First-principles data

Calculations on the reaction NH3* → NH2* + H* on Ru(0001) precovered with 1.9 Me-amd per nm² (1.59 nm² cell, Me-amd: N,N'-dimethylacetamidinate) with harmonic transition-state theory on optB88-vdW//rev-vdW-DF2 (remark: the same calculation in rev-vdW-DF2 missed its lab check on clean surfaces' barriers; any barrier to entering the layer is left out) yield a log10 of the probability of reaction per impinging gas molecule at 300 °C, provided the layer does not block it of -4.8. Calculations on the reaction MoCp2Cl2* → MoCp2Cl* + Cl* on Mo(110) precovered with 11.4 Si per nm² (1.75 nm² cell) with harmonic transition-state theory on r2SCAN+rVV10//rev-vdW-DF2 (remark: the same calculation in rev-vdW-DF2 missed its lab check on clean surfaces' barriers; may be too fast, as any rise to the separated fragments isn't counted) yield a log10 of the fraction of gas-phase collisions with the surface that lead to reaction at 300 °C of 0.0.